We ran DFT (PBEsol) on Zr2HfGeO8 (No. 82) and found that its E_mix (ref. ZrGeO4 and ZrHfO4, both I41/a) is -11.19 meV atom⁻¹.